c-Si, pair made of Zn on a lattice site and the Fe interstitial, charge 0, spin 2, about Cs symmetry, nucleus: Fe with 1 Zn at 2.41 Å and 9 Si at 2.48 to 2.91 Å, part of the defect and with the most spin; r2SCAN on HSE06 geometries; net spin on the atom (in its Voronoi cell): 2.855 electrons